Relaxed structures from a DFT study of S substituting for Mo at the coincidence interface of tetragonal MoSi2(110) with Ru(0001)

They can include metastable forms and reference structures, such as a clean host or a free molecule. Learned potentials proposed many of the starting structures, and made any amorphous part.

A slab (Mo41Ru76SSi84), relaxed in r2SCAN with the first 40 atoms held:
202
Lattice="11.2827 3.9183 0 2.2264 11.755 0 0 0 32.8" pbc="T T F"
Ru 11.174 4.045 12.641
Ru 4.517 6.763 12.632
Ru 7.718 11.385 12.621
Ru 8.414 4.146 12.697
Ru 5.794 4.339 12.726
Ru 3.049 4.601 12.699
Ru 10.044 6.391 12.733
Ru 10.327 11.201 12.713
Ru 9.198 13.716 12.724
Ru 4.152 2.087 12.823
Ru 1.459 2.294 12.751
Ru 1.868 7.049 12.75
Ru 11.603 8.72 12.773
Ru 8.821 8.961 12.766
Ru 7.291 6.722 12.864
Ru 6.128 9.218 12.923
Ru 3.401 9.275 12.852
Ru 4.854 11.588 12.882
Ru 11.992 13.379 12.906
Si 9.343 4.796 14.847
Si 4.746 4.825 14.857
Si 2.537 6.048 14.893
Si 11.501 6.079 14.883
Si 4.74 10 14.894
Si 9.266 10.03 14.899
Si 9.257 12.56 14.854
Si 2.491 0.957 14.975
Mo 2.497 3.477 15.039
Mo 4.809 7.426 15.013
Si 2.464 8.647 14.961
Si 7.117 8.63 14.982
Mo 2.495 11.251 15.018
Mo 6.958 11.342 15.02
Mo 11.532 11.267 15.026
Si 4.84 2.19 15.078
Mo 7.038 3.479 15.077
Si 7.064 5.976 15.079
Mo 9.29 7.379 15.06
Si 11.446 14.008 15.076
Si 11.501 8.676 15.174
Ru 1.372 0.729 6.511
Ru 5.635 2.796 6.507
Ru 2.915 2.999 6.505
Ru 9.909 4.867 6.519
Ru 7.189 5.071 6.51
Ru 4.447 5.258 6.515
Ru 1.715 5.476 6.505
Ru 11.454 7.127 6.506
Ru 8.716 7.33 6.509
Ru 5.991 7.541 6.511
Ru 3.256 7.749 6.511
Ru 10.263 9.6 6.507
Ru 7.521 9.809 6.509
Ru 4.792 10.016 6.5
Ru 2.057 10.22 6.51
Ru 11.8 11.877 6.505
Ru 9.079 12.08 6.518
Ru 6.332 12.277 6.51
Ru 10.61 14.334 6.508
Ru 4.211 2.1 8.541
Ru 1.479 2.311 8.54
Ru 11.229 3.955 8.535
Ru 8.477 4.163 8.547
Ru 5.771 4.367 8.541
Ru 3.005 4.572 8.527
Ru 10.03 6.457 8.531
Ru 7.293 6.657 8.547
Ru 4.568 6.859 8.534
Ru 1.827 7.06 8.541
Ru 11.568 8.707 8.527
Ru 8.835 8.914 8.539
Ru 6.091 9.121 8.54
Ru 3.371 9.335 8.532
Ru 10.39 11.171 8.528
Ru 7.628 11.384 8.539
Ru 4.909 11.585 8.538
Ru 11.926 13.449 8.547
Ru 9.183 13.671 8.54
Ru 1.383 0.716 10.646
Ru 2.902 2.999 10.631
Ru 9.895 4.87 10.58
Ru 4.45 5.242 10.569
Ru 8.72 7.34 10.645
Ru 3.259 7.77 10.639
Ru 7.504 9.788 10.649
Ru 11.8 11.869 10.638
Ru 9.089 12.091 10.574
Ru 5.611 2.781 10.662
Ru 7.18 5.115 10.667
Ru 1.713 5.489 10.664
Ru 11.46 7.13 10.671
Ru 5.987 7.553 10.669
Ru 10.257 9.593 10.675
Ru 4.789 10.014 10.657
Ru 2.063 10.216 10.676
Ru 6.318 12.281 10.669
Ru 10.644 14.311 10.664
Si 3.641 4.119 17.242
Si 3.655 6.744 17.218
Si 5.895 8.041 17.245
Si 5.881 10.654 17.226
Si 10.405 10.655 17.243
Si 3.609 11.944 17.231
Si 12.649 11.95 17.246
Si 8.121 11.956 17.225
Mo 3.638 1.513 17.259
Si 1.383 2.815 17.251
Si 5.926 2.826 17.282
Si 8.167 4.115 17.25
Mo 1.395 5.431 17.265
Mo 5.893 5.434 17.27
Mo 10.423 5.418 17.275
Si 8.168 6.733 17.265
Si 10.381 8.024 17.299
Mo 3.637 9.337 17.252
Mo 8.139 9.358 17.257
Mo 10.393 13.243 17.263
Si 12.667 14.566 17.259
Si 4.764 2.153 19.518
Mo 2.517 3.467 19.524
Mo 7.034 3.468 19.523
Si 4.782 4.778 19.523
Si 9.301 4.774 19.516
Si 2.504 6.077 19.523
Si 7.014 6.069 19.516
Si 11.534 6.067 19.509
Mo 4.766 7.383 19.521
Mo 9.279 7.385 19.529
Si 2.516 8.696 19.505
Si 7.028 8.703 19.505
Si 11.552 8.701 19.52
Si 4.747 9.99 19.503
Si 9.262 9.996 19.514
Mo 2.493 11.299 19.524
Mo 7.012 11.308 19.521
Mo 11.532 11.298 19.52
Si 4.756 12.612 19.514
Si 9.278 12.615 19.526
Si 11.507 13.902 19.518
Mo 3.65 1.505 21.783
Si 1.396 2.82 21.779
Si 5.92 2.812 21.782
Si 3.633 4.117 21.783
Si 8.156 4.104 21.783
Mo 1.378 5.431 21.782
Mo 5.907 5.409 21.791
Mo 10.419 5.421 21.78
Si 3.646 6.738 21.773
Si 8.16 6.732 21.783
Si 5.885 8.032 21.769
Si 10.401 8.035 21.778
Mo 8.145 9.344 21.773
Mo 3.629 9.351 21.77
Si 5.894 10.656 21.774
Si 10.405 10.663 21.775
Si 3.614 11.947 21.781
Si 8.137 11.954 21.799
Si 12.647 11.959 21.774
Mo 10.391 13.267 21.783
Si 12.653 14.563 21.799
Si 4.74 2.148 24.026
Mo 2.513 3.467 24.023
Si 9.318 4.792 24.023
Mo 4.762 7.397 23.99
Mo 9.282 7.379 24.017
Si 2.529 8.694 24.038
Si 7.038 8.693 24.043
Si 9.259 9.978 24.036
Mo 2.491 11.289 24.046
Mo 7.024 11.305 24.042
Mo 11.527 11.305 24.017
Mo 7.037 3.459 24.089
Si 4.774 4.797 24.076
Si 2.494 6.072 24.055
Si 7.001 6.083 24.073
Si 11.531 6.073 24.063
Si 11.553 8.698 24.063
Si 4.754 9.984 24.055
Si 4.756 12.617 24.07
Si 9.303 12.625 24.13
Si 11.491 13.888 24.133
Mo 3.631 1.51 26.214
Mo 5.888 5.439 26.231
Mo 10.432 5.422 26.208
Mo 1.364 5.466 26.21
Si 5.886 7.999 26.238
Mo 3.673 9.314 26.203
Mo 8.146 9.313 26.2
Si 10.405 10.589 26.236
Si 12.688 11.944 26.24
Si 1.423 2.846 26.294
Si 5.845 2.756 26.254
Si 3.607 4.103 26.313
Si 8.234 4.154 26.257
Si 3.667 6.743 26.267
Si 8.195 6.731 26.302
Si 10.378 8.006 26.304
Si 5.929 10.665 26.313
Si 3.586 11.92 26.322
Si 8.073 11.901 26.333
Si 12.737 14.576 26.334
S 6.87 3.738 27.945

A slab (Mo41Ru76SSi84), relaxed in r2SCAN with the first 40 atoms held:
202
Lattice="11.2827 3.9183 0 2.2264 11.755 0 0 0 32.8" pbc="T T F"
Ru 11.174 4.045 12.641
Ru 4.517 6.763 12.632
Ru 7.718 11.385 12.621
Ru 8.414 4.146 12.697
Ru 5.794 4.339 12.726
Ru 3.049 4.601 12.699
Ru 10.044 6.391 12.733
Ru 10.327 11.201 12.713
Ru 9.198 13.716 12.724
Ru 4.152 2.087 12.823
Ru 1.459 2.294 12.751
Ru 1.868 7.049 12.75
Ru 11.603 8.72 12.773
Ru 8.821 8.961 12.766
Ru 7.291 6.722 12.864
Ru 6.128 9.218 12.923
Ru 3.401 9.275 12.852
Ru 4.854 11.588 12.882
Ru 11.992 13.379 12.906
Si 9.343 4.796 14.847
Si 4.746 4.825 14.857
Si 2.537 6.048 14.893
Si 11.501 6.079 14.883
Si 4.74 10 14.894
Si 9.266 10.03 14.899
Si 9.257 12.56 14.854
Si 2.491 0.957 14.975
Mo 2.497 3.477 15.039
Mo 4.809 7.426 15.013
Si 2.464 8.647 14.961
Si 7.117 8.63 14.982
Mo 2.495 11.251 15.018
Mo 6.958 11.342 15.02
Mo 11.532 11.267 15.026
Si 4.84 2.19 15.078
Mo 7.038 3.479 15.077
Si 7.064 5.976 15.079
Mo 9.29 7.379 15.06
Si 11.446 14.008 15.076
Si 11.501 8.676 15.174
Ru 1.372 0.729 6.511
Ru 5.634 2.796 6.507
Ru 2.914 2.999 6.505
Ru 9.909 4.867 6.519
Ru 7.189 5.071 6.51
Ru 4.446 5.258 6.515
Ru 1.715 5.476 6.505
Ru 11.454 7.127 6.506
Ru 8.715 7.33 6.509
Ru 5.991 7.541 6.511
Ru 3.256 7.749 6.511
Ru 10.263 9.6 6.507
Ru 7.521 9.809 6.51
Ru 4.792 10.016 6.5
Ru 2.057 10.22 6.51
Ru 11.8 11.878 6.505
Ru 9.079 12.08 6.518
Ru 6.332 12.277 6.51
Ru 10.61 14.334 6.508
Ru 4.211 2.1 8.541
Ru 1.479 2.311 8.54
Ru 11.229 3.955 8.535
Ru 8.477 4.163 8.547
Ru 5.77 4.367 8.541
Ru 3.005 4.572 8.527
Ru 10.029 6.458 8.531
Ru 7.293 6.657 8.547
Ru 4.568 6.859 8.534
Ru 1.827 7.06 8.541
Ru 11.568 8.707 8.527
Ru 8.835 8.914 8.539
Ru 6.091 9.121 8.54
Ru 3.37 9.335 8.532
Ru 10.39 11.171 8.528
Ru 7.628 11.384 8.539
Ru 4.909 11.585 8.538
Ru 11.925 13.449 8.547
Ru 9.183 13.671 8.54
Ru 1.382 0.717 10.646
Ru 2.901 2.999 10.631
Ru 9.895 4.87 10.58
Ru 4.45 5.242 10.569
Ru 8.72 7.34 10.645
Ru 3.259 7.77 10.639
Ru 7.504 9.788 10.649
Ru 11.8 11.869 10.638
Ru 9.089 12.091 10.574
Ru 5.611 2.781 10.662
Ru 7.18 5.116 10.667
Ru 1.713 5.489 10.664
Ru 11.46 7.13 10.671
Ru 5.987 7.552 10.669
Ru 10.257 9.593 10.675
Ru 4.789 10.014 10.657
Ru 2.063 10.216 10.676
Ru 6.318 12.281 10.669
Ru 10.644 14.311 10.664
Si 3.641 4.119 17.241
Si 3.655 6.745 17.217
Si 5.895 8.041 17.244
Si 5.881 10.655 17.226
Si 10.405 10.656 17.242
Si 3.609 11.944 17.234
Si 8.122 11.957 17.225
Si 12.65 11.951 17.246
Mo 3.637 1.513 17.26
Si 1.382 2.814 17.251
Si 5.927 2.826 17.282
Si 8.167 4.116 17.251
Mo 1.395 5.431 17.264
Mo 5.893 5.434 17.27
Mo 10.423 5.418 17.276
Si 8.169 6.733 17.264
Si 10.381 8.024 17.298
Mo 3.637 9.338 17.253
Mo 8.139 9.359 17.256
Mo 10.394 13.244 17.264
Si 12.667 14.566 17.26
Si 4.764 2.153 19.518
Mo 2.517 3.466 19.52
Mo 7.036 3.469 19.526
Si 4.784 4.778 19.519
Si 9.303 4.773 19.519
Si 2.505 6.078 19.52
Si 7.016 6.07 19.514
Si 11.531 6.064 19.514
Mo 4.766 7.385 19.522
Mo 9.279 7.385 19.529
Si 2.517 8.697 19.506
Si 7.029 8.704 19.505
Si 11.552 8.701 19.516
Si 4.747 9.991 19.505
Si 9.262 9.997 19.511
Mo 2.494 11.298 19.53
Mo 7.012 11.308 19.52
Mo 11.533 11.3 19.518
Si 4.757 12.612 19.518
Si 9.279 12.616 19.524
Si 11.51 13.903 19.52
Mo 3.65 1.503 21.785
Si 1.393 2.818 21.772
Si 5.921 2.812 21.783
Si 3.635 4.114 21.769
Si 8.161 4.106 21.795
Mo 1.379 5.431 21.772
Mo 5.909 5.412 21.786
Mo 10.423 5.417 21.788
Si 3.648 6.739 21.77
Si 8.164 6.731 21.782
Si 5.885 8.034 21.767
Si 10.399 8.034 21.774
Mo 8.143 9.349 21.771
Mo 3.629 9.354 21.783
Si 5.895 10.66 21.774
Si 10.406 10.66 21.768
Si 3.613 11.945 21.788
Si 8.139 11.957 21.795
Si 12.65 11.961 21.773
Mo 10.395 13.267 21.782
Si 12.656 14.569 21.815
Si 4.755 2.158 24.049
Mo 2.509 3.467 23.999
Si 4.768 4.791 24.043
Si 2.497 6.065 24.045
Mo 4.766 7.389 23.995
Mo 9.28 7.377 24.015
Si 7.036 8.703 24.043
Si 11.551 8.696 24.043
Si 9.259 9.979 24.029
Mo 7.032 11.322 24.046
Mo 11.531 11.294 24.003
Mo 7.046 3.457 24.073
Si 9.307 4.786 24.096
Si 6.998 6.085 24.056
Si 11.528 6.076 24.054
Si 2.535 8.684 24.054
Si 4.763 9.989 24.055
Mo 2.47 11.295 24.105
Si 4.754 12.621 24.078
Si 9.309 12.63 24.11
Si 11.486 13.883 24.133
Mo 3.629 1.551 26.211
Mo 5.835 5.447 26.198
Mo 1.348 5.453 26.191
Mo 3.725 9.337 26.208
Mo 8.147 9.327 26.193
Si 10.387 10.643 26.223
Si 1.397 2.844 26.254
Si 5.76 2.926 26.277
Si 3.558 4.132 26.284
Si 7.98 4.316 26.275
Mo 10.396 5.489 26.262
Si 3.635 6.793 26.279
Si 8.155 6.785 26.3
Si 5.894 8.002 26.255
Si 10.38 8.039 26.272
Si 5.942 10.701 26.326
Si 8.082 11.928 26.337
Si 12.627 11.903 26.27
Si 3.594 11.943 26.377
Si 12.841 14.321 26.365
S 9.432 3.706 27.789
